Simulation summary

crystal	space group	case	functional	electron work function [eV]
La₄CuZn(110) surface	No. 123	10.5 Å film	r²SCAN	2.78